Computed values

crystal & case & method & remark & binding energy (positive if bound) relative to interstitial H 5.3 Å into the amorphous HfO2 (Fermi level at the VBM of monolayer WSe2) [eV] & binding energy (positive if bound) relative to interstitial H 5.3 Å into the amorphous HfO2 (Fermi level at mid-gap of monolayer WSe2) [eV] & binding energy (positive if bound) relative to interstitial H 5.3 Å into the amorphous HfO2 (Fermi level at the CBM of monolayer WSe2) [eV] \\
\hline
O DB (two Hf backbonds) + H near the a-HfO$_{2}$/ML-WSe$_{2}$ interface & a-HfO$_{2}$ side of interface 1, d = 1.6 Å & HSE06+D3(BJ) & one site in one model; a lower structure may be missing; not checked against measurements & 1.25 & 1.25 & 0.78 \\